We ran LDA on tetragonal P42/nmc HfO2 with Y substituting 12.5% of the cation sites and charge-compensating vacancies on 3.12% of the O sites (zero pressure, one Hf28Y4O62 SQS) (remark: the same calculation in r2SCAN+rVV10 missed its lab check; the tetragonal cell is distorted, and is tetragonal only on average; the cell is held, and may deform if free) and found that its mean strain-clamped static permittivity, electronic plus ionic is 31.5, its ε_min^S (static, smallest principal value) is 29.1, its median principal value of the static relative permittivity tensor, constant strain is 31.0 and its largest eigenvalue of the static dielectric tensor at fixed strain is 34.5.
We ran r2SCAN+rVV10 on multilayer WSe2 (N = 4 layers) in AbA/BcB/CaC/AbA registry (anion positions in capital letters, lowest atomic plane first) (remark: not checked against measurements) and found that its CBM weight on layer 1 from the bottom is 29 %, its CBM weight on layer 2 from the bottom is 42 %, its CBM weight on layer 3 from the bottom is 24 % and its CBM weight on layer 4 from the bottom is 6 %.
When the band of the bend of NH bonded to two Si (mixed with the wag of NH2 bonded to Si; the lower in wavenumber of 2 such; 9 modes per cell) on β-Si3N4(0001) surface terminated with 6.0 NH2 and 6.0 NH per nm² (in-plane cell area of 1.5 nm²) is calculated with r2SCAN+rVV10, the band composition (share of the assigned motion) is 76 %.
When an O vacancy with 2 of its neighboring O swapped for 2 N, near the a-HfO2/a-In3GaZn2O8 interface (in the amorphous In3GaZn2O8, 0.5 Å away from interface 1) is calculated with HISS (remark: one site in one model; one charge is only metastable; the glass itself may hold the carrier; a nearby site is lower; a lower state of another sort isn't counted; the defect moves or rebonds away from this site; includes a wider rearrangement of the stack; the same calculation in HSE06 missed its lab check), the thermodynamic transition level ε(+3/+2) relative to the valence band maximum of amorphous In3GaZn2O8 is 3.32 eV.
When a free-standing (101) film of 8 cation layers cut from polar orthorhombic (Pca21) Hf0.5Zr0.5O2 (polar axis c, Hf and Zr in alternate planes, with 3 × (O replaced by 2 F) on each face per 37 Å² cell) is calculated with r2SCAN+rVV10 (remark: not checked against measurements), the mean bond length of F bound to 2 cations (inside the film) is 2.17 Å, the mean Bader charge of F bound to 2 cations (inside the film) is -0.80 e, the mean bond length of F bound to 3 cations (inside the film) is 2.30 Å and the mean Bader charge of F bound to 3 cations (inside the film) is -0.81 e.
When the gas-phase dissociation Cu(OiPr) → Cu + OiPr is calculated with CCSD(T)//ωB97X-D3(BJ) (remark: not checked against measurements), the bond dissociation energy (BDE) at 0 K is 2.90 eV.
When the reaction cyclo[C(CH(CH3)2)CHCH2C(CH3)CHCH]* → cymene* + H* on Ru(10-15) (cymene: p-cymene) is calculated with RPBE//rev-vdW-DF2, the transition-state energy relative to the adsorbed reactant is 0.43 eV.
We ran ωB97M-V//ωB97X-D3(BJ) on the gas-phase dissociation IrMeF⁺ (rearranged) → IrF + CH3⁺ (remark: not checked against measurements; includes a large, rough spin-orbit shift) and found that its E_diss at 0 K is 3.78 eV.
We ran scalar-relativistic r2SCAN on a two-atom system of uncharged S and Co in free space (lowest electronic state identified) and found that its E(HOMO) at a distance of 0.5 Å is -5.38 eV, its E(HOMO) at a distance of 0.6 Å is -6.14 eV, its E(HOMO) at a distance of 0.7 Å is -5.16 eV, its E(HOMO) at a distance of 0.8 Å is -4.78 eV, its E(HOMO) at a distance of 0.9 Å is -4.52 eV and its E(HOMO) at a distance of 1 Å is -5.11 eV.
We ran r2SCAN + Boltzmann transport with a constant mean free path on the Zr-Cu-Bi compound Zr6CuBi2 (P-62m) (cell and coordinates from the r²SCAN meta-GGA) (remark: this method missed its lab check; so anisotropic that a polycrystal's value can lie far from the mean) and found that its Hall carrier density at 295 K from the absolute value of the average Hall coefficient is 0.596 ×10²² cm⁻³ and its 295 K Hall mobility per nm of MFP is 5.38 cm²/Vs.
We ran r2SCAN-D4//PBE0-D3(BJ) on the gas-phase reaction NbF5 → NbF4 + F (remark: not checked against measurements) and found that its enthalpy change for the reaction at 298 K is 535.6 kJ mol⁻¹.
We ran CCSD(T)//ωB97X-D3(BJ) on dissociative electron attachment to gas-phase LuOCl yielding Cl⁻ and LuO (remark: not checked against measurements) and found that its thermodynamic threshold energy at 0 K is 0.88 eV.
We ran scalar-relativistic r2SCAN on a two-atom system of uncharged Al and Re in free space (lowest-energy electronic solution found, vs. two non-interacting atoms) (remark: not checked against measurements; lacks spin-orbit coupling, which matters here) and found that its energy relative to the separated atoms at R = 0.9 Å is 178.0 eV, its energy relative to the separated atoms at R = 1 Å is 113.4 eV, its energy relative to the separated atoms at R = 1.1 Å is 72.63 eV, its energy relative to the separated atoms at R = 1.2 Å is 46.63 eV, its energy relative to the separated atoms at R = 1.3 Å is 30.38 eV and its energy relative to the separated atoms at R = 1.4 Å is 19.48 eV.
We ran transition-state theory on r2SCAN+rVV10 on the reaction Si-C + NH3 → Si-NH2 + H-C of one molecule with one Si-C bond in Si42C10O64 model of amorphous silicon oxycarbide containing 9 at.% carbon and no hydrogen (at one 1.96 Å bond picked for a low product, with the attacked Si bonded to 3 O and 1 C, and the leaving C to 4 Si at angles of 105°, 106° and 127° to the bond) (remark: not checked against measurements; the glass is a bond-switching model; other bonds change too; the highest of 3 saddles; a higher saddle may lie on the way; no tunnelling or back reaction) and found that its log10 of the reaction rate per bond in s⁻¹ at 400 °C, in equilibrium with the gas at 1 bar is -8.3 and its log10 of the reaction rate per bond in s⁻¹ at 900 °C, in equilibrium with the gas at 1 bar is -2.9.
We ran rev-vdW-DF2 on the decomposition of adsorbed BH2N(C(CH3)(NCH(CH3)2))(CH(CH3)2) to adsorbed N,N'-diisopropylacetamidinate and adsorbed BH2 on Co(0001) (iPr-amd: N,N'-diisopropylacetamidinate) (remark: not checked against measurements) and found that its ΔEr (each adsorbed species calculated separately) is 0.72 eV.
When the reaction O-H* + MoOF4 → O-MoOF3* + HF at a full inhibitor layer of acetic acid (bound by AcOH + OH* → C2H3O2* + H2O; 3.4 per nm²), less one molecule per cell, on a-SiO2 (4.1 OH/nm²) (A = 1.45 nm² per cell) is calculated with optB88-vdW//r2SCAN+rVV10 (remark: not checked against measurements; one patch of a glass that a learned potential made; the slab has a lower form), the apparent barrier (transition state vs. separated reactants) is 0.02 eV, the ΔE‡ (from the adsorbed state) is 1.03 eV, the ΔE‡ shift of the TS level by the inhibitor (inhibited − uninhibited, best site on each) is 0.56 eV, the ΔEr for forming the adsorbed products from the non-interacting reactants is -0.77 eV and the reaction energy between isolated reactants and isolated products is -0.10 eV.
When gaseous NbO(NH2)3 (name: triamidooxoniobium) is calculated with ωB97M-V//ωB97X-D3(BJ), the Nb 4d character of the excess-electron orbital in the relaxed anion is 75 %, the H 1s character of the excess-electron orbital in the relaxed anion is 7 %, the Nb 5s character of the excess-electron orbital in the relaxed anion is 6 %, the added-electron orbital character not attributable to occupied free-atom shells (geometry-optimized anion) is 4 % and the rms radius of the anion orbital holding the extra electron after geometry relaxation is 1.6 Å.
We ran r2SCAN-D4//PBE0-D3(BJ) on the gas-phase reaction WO2F2 + NH3 → WO2F(NH2) + HF (remark: not checked against measurements) and found that its ΔH(298 K) of reaction is 38.9 kJ mol⁻¹.
When F–H bond cleavage in adsorbed HF on Ir(211), leaving F* and H* is calculated with harmonic transition-state theory on r2SCAN+rVV10//rev-vdW-DF2 (remark: the same calculation in rev-vdW-DF2 missed its lab check on barriers), the decadic logarithm of the forward rate coefficient in s⁻¹ at 200 °C is 9.9, the decadic logarithm of the forward rate coefficient in s⁻¹ at 300 °C is 10.3, the decadic logarithm of the forward rate coefficient in s⁻¹ at 400 °C is 10.5, the lg(k_rev/s⁻¹) at 300 °C, site-normalised, unit coverages is 1.9 and the reactive sticking coefficient at 300 °C (log10) is -0.6.
When a two-atom system of uncharged C and Cd in free space (lowest-energy state found, zero impact parameter, as a function of c.m. collision energy) is calculated with scalar-relativistic Hartree-Fock (remark: not checked against measurements), the r_min at 1 eV is 1.773 Å, the r_min at 3 eV is 1.624 Å, the r_min at 10 eV is 1.385 Å, the r_min at 30 eV is 1.111 Å, the r_min at 100 eV is 0.834 Å and the r_min at 300 eV is 0.626 Å.
When gaseous TiCl(OMe)2 (name: chlorodimethoxotitanium) is calculated with B2GP-PLYP-D3(BJ)//ωB97X-D3(BJ) (remark: not checked against measurements), the vertical ionization energy is 7.38 eV, the adiabatic ionization potential is 7.16 eV and the vertical electron affinity (VEA) is 0.27 eV.
We ran CCSD(T)//ωB97X-D3(BJ) on gaseous CoH2F (name: fluorodihydridocobalt) (remark: not checked against measurements; a ground state's spin is unsure; a species has a lower, rearranged form) and found that its vertical ionization energy is 10.06 eV and its vertical electron affinity (VEA) is 1.37 eV.
When CO adsorbed on Al/Ni-terminated NiAl(110) (in-plane cell area 0.94 nm²) is calculated with optB88-vdW//rev-vdW-DF2 (remark: not checked against measurements; a forced packing, past saturation), the average chemisorption or physisorption energy per adsorbate at 14.9 per nm², negative if bound is -0.58 eV and the average chemisorption or physisorption energy per adsorbate at 17.0 per nm², negative if bound is -0.31 eV.
When gaseous CHClBrI (name: bromochloroiodomethane) is calculated with B2GP-PLYP-D3(BJ)//ωB97X-D3(BJ), the vertical ionization energy is 9.69 eV.
When the CH2CCHCCH2 adsorbate on Mo(111) is calculated with rev-vdW-DF2, the shortest C–Mo bond length between adsorbate and surface is 2.06 Å and the longest C–C bond in the adsorbed species is 1.50 Å.
We ran r2SCAN + T-matrix and Boltzmann transport on substitutional Cu on the Al site (Cu_Al) in α-aluminum(III) oxide (R-3c) (neutral defect with 2 unpaired electrons, concentration 1 × 10²⁰ cm⁻³) (remark: this method missed its lab check; leaves out scattering by the defect's spin or reorientation) and found that its average rate of phonon scattering by defects at 2 THz is 0.20 ns⁻¹, its average rate of phonon scattering by defects at 3 THz is 1.3 ns⁻¹, its average rate of phonon scattering by defects at 4 THz is 5.4 ns⁻¹, its average rate of phonon scattering by defects at 6 THz is 77 ns⁻¹, its average rate of phonon scattering by defects at 8 THz is 93 ns⁻¹ and its average rate of phonon scattering by defects at 12 THz is 63 ns⁻¹.
We ran LAK on r2SCAN geometries on a Ga atom (bonded to 4 O; 3.72 Å from the defect) at interstitial H (charge +1; as a hydroxyl; nearest metals Ga at 2.4 Å, In at 2.7 Å, Ga at 3.3 Å, Zn at 3.5 Å and Ga at 3.7 Å) in amorphous InGaZnO4 with a low mass density of 4.75 g cm⁻³ (remark: such values missed their lab check; a learned potential made the glass) and found that its ⁷¹Ga NMR quadrupolar coupling parameter C_Q is -22.3 MHz.
We ran r2SCAN on substitutional N on the C site next to O in an interstitial position (N_C–O_i) in 4H-carborundum (ground-state structure at each charge state q) (remark: its two charges lie on unlike sites or axes; not checked against measurements) and found that its charge-state transition level (-1/+1) referenced to the VBM is 1.41 eV, its d(ET − EV)/dp, +1/-1 level is 1 meV/GPa and its pressure coefficient of the energy separation from the (+1/-1) level up to the CBM is 1 meV/GPa.
We ran harmonic transition-state theory on rev-vdW-DF2 on the reaction of adsorbed cyclo[CH(O)CHCHCHCHCH] with adsorbed O to adsorbed cyclo[CCHCH(O)CHCHCH] and OH on Rh(211) (remark: this method missed its lab check on barriers; a lower minimum lies just before the saddle) and found that its log10(kf/s⁻¹) at 200 °C, per site at unit coverages is 3.5, its log10(kf/s⁻¹) at 300 °C, per site at unit coverages is 5.2 and its log10(kf/s⁻¹) at 400 °C, per site at unit coverages is 6.3.
When Zr on Y's site in rhombohedral YOF (R-3m) is calculated with HSE06 (remark: less sure for a partly filled d or f shell; the host's gap may be too narrow; this method missed its lab check), the charge-state transition level (0/+1) referenced to the VBM is 5.57 eV and the charge-state transition level (0/+1) under the CBM is 1.06 eV.
We ran RPBE//rev-vdW-DF2 on the CH3O adlayer on the Al-terminated Al3Ti(110) surface (in-plane cell area 1.4 nm²) (remark: not checked against measurements; the surface itself rearranges; at best metastable in rev-vdW-DF2; may be far too high, as forms that rebuild the surface were set aside) and found that its E_f/adsorbate (mean) at 13.6 per nm², gas references CH4, H2O and H2 is 1.44 eV.
When a surface W atom (bonded to H and 10 W, and to 2 C of the adsorbate; 0.1 Å above the adsorbate-free surface's top heavy atom) beside reacted acetic acid (split into C2H4O (on W) and O (on W)) on clean W(110) surface (coverage = 0.88/nm2) is calculated with r2SCAN+rVV10 (remark: other products may be lower), the d_W-H is 2.03 Å, the shortest W-W bond distance is 2.68 Å, the longest W–W bond length is 3.22 Å, the length of the shortest tungsten–carbon bond to the adsorbate is 2.31 Å and the longest surface–adsorbate W–C bond is 2.51 Å.